First-principles data

crystal & symmetry & case & method & remark & result \\
\hline
wurtzite Al0.67Sc0.33N with Y on 8.33% of the cation sites & - & (0001) film at +2% biaxial strain, one quasi-random Al28Sc16Y4N48 cell & r2SCAN meta-GGA & not checked against measurements & ε⊥(0) relative to c at fixed strain 10.42; ε33^S (static) 15.92 \\
single gas-phase pair of neutral Br and Ta atoms & - & lowest-energy electronic state found & scalar-relativistic r2SCAN & - & energy separation of the two lowest-lying electronic configurations found at an internuclear distance of 0.35 Å 0.75 eV; energy separation of the two lowest-lying electronic configurations found at an internuclear distance of 0.4 Å 0.06 eV; energy separation of the two lowest-lying electronic configurations found at an internuclear distance of 0.45 Å 0.16 eV; energy separation of the two lowest-lying electronic configurations found at an internuclear distance of 0.5 Å 0.16 eV; energy separation of the two lowest-lying electronic configurations found at an internuclear distance of 1.1 Å 0.55 eV; energy separation of the two lowest-lying electronic configurations found at an internuclear distance of 1.2 Å 0.45 eV \\
reaction cyclo[C(CHCH)CCCHCH]* → cyclo[C(CH)CCCHCH]* + CH* on Si-terminated NiSi2(111) & - & - & rev-vdW-DF2 & this method missed its lab check; the surface itself rearranges & ETS − EIS, with the adsorbed reactant as initial state 1.77 eV \\
dried amorphous SiO2 surface with strained, exposed Si and a free OH density of 1.4 nm⁻² & - & Co atom (in C7H5CoO2; bonded to 7 C, and to Si of the surface) of reacted CoCp(CO)2 (inserted into a surface Si-O bond), adsorbed at a surface density of 0.69 × 10¹⁴ per cm² & PBEsol ΔSCF on r2SCAN+rVV10 geometries & not checked against measurements; one small patch, and a learned potential made the glass; the surface is metastable, as it has a lower form; other products may be lower; less sure for a transition metal in a compound & core-level Co 2p3/2 binding-energy shift (relative to Co bonded to 7 C in gaseous CoCp(CO)2) 0.38 eV \\
amorphous InGaZnO4 of low density (5.24 g/cm³) & - & Zn atom (bonded to 4 O; 3.37 Å from the defect) at an O vacancy (charge 0; the missing O was bonded to 1 In, 1 Ga and 1 Zn; nearest metals Ga at 1.5 Å, In at 1.9 Å, Zn at 3.0 Å, Zn at 3.4 Å and Zn at 3.7 Å) & r2SCAN meta-GGA & such values missed their lab check; a learned potential made the glass & nuclear quadrupole coupling constant C_Q of ⁶⁷Zn -15.4 MHz; EFG asymmetry parameter η 0.72 \\
clean W(110) surface & - & reaction Hf(NMe2)4 → C8H23HfN4* + H* (by C-H scission; Hf(NMe2)4 = tetrakis(dimethylamido)hafnium) at a full inhibitor layer of ethanol (bound by EtOH → C2H5O* + ½ H2; 6.7 per nm²), less one molecule per cell,, A = 1.48 nm² per cell & rev-vdW-DF2//r2SCAN+rVV10 & not checked against measurements; its electronic state is in doubt; the reference layer relaxed to a lower form & activation energy from the adsorbed state 1.46 eV \\
balanced reaction Ru(PF3)5(g) + 5 N2O(g) ⟶ Ru(s) + 5 N2(g) + 5 POF3(g) & - & - & ωB97M(2) with measured sublimation enthalpies & the same calculation in ωB97M-V missed its lab check & ΔH(298 K) of reaction -16.38 eV \\
parallel bilayer of MoSe2 with its upper layer shifted 5/12 of the cell's long diagonal from AbA AbA stacking & - & at -4% biaxial strain, sites lettered from the bottom, anions in capitals, AbA BcB is at 1/3 & r2SCAN+rVV10 & not checked against measurements & energy difference ΔE with respect to the AbA BcB stacking order 7.07 meV per unit cell; interlayer distance between facing atomic planes 3.382 Å; ΔV (top vacuum − bottom vacuum) -22.1 mV \\
tetragonal (P42/nmc) Hf0.5Zr0.5O2:Ga with Ga at a cation-site fraction of 6.25% and compensating V_O at an O-site fraction of 1.56% & - & polar-phase (111) in-plane lattice, ε∥ = -1%, this phase in its lowest-energy epitaxial orientation, single quasirandom Hf15Zr15Ga2O63 supercell & HSE06 on r2SCAN+rVV10 geometries & not checked against measurements; the tetragonal cell is distorted, and is tetragonal only on average & calculated VBM–CBM gap (counting any defect levels) 5.77 eV \\
α-aluminum(III) oxide & R-3c, #167 & C-for-O substitution (C_O), energetically preferred configuration in each charge state & r2SCAN meta-GGA & not checked against measurements & (-/0) defect level above the top of the valence band 3.01 eV; pressure coefficient of the (0/-1) charge transition level with respect to the valence band edge 9 meV/GPa; pressure coefficient of the energy separation from the (0/-1) level up to the CBM 40 meV/GPa \\
a-InGaZnO (In:Ga:Zn = 3:1:2) & - & In atom (bonded to 6 O at 2.13 to 2.35 Å), non-defective cell, melt-quench realization 2 & LAK on r2SCAN geometries & such values missed their lab check, which had only other elements; a learned potential made the glass & ¹¹⁵In NMR quadrupolar coupling parameter C_Q -142 MHz \\
one Au atom on free-standing monolayer 1T-HfS2 with two S vacancies, one in each face and as close as they can be & - & where it lands, in a periodic sheet of 46 atoms & HSE06+rVV10 on r2SCAN+rVV10 geometries & - & HOMO energy referenced to vacuum at the atom-bearing face -5.00 eV; LUMO energy referenced to vacuum at the atom-bearing face -4.70 eV \\